First-principles data

Crystal & Space group & Method & Average volume per atom [Å³ per atom] \\
\hline
Br2 Cl1 V1 & No. 70 & r2SCAN+U & 28 \\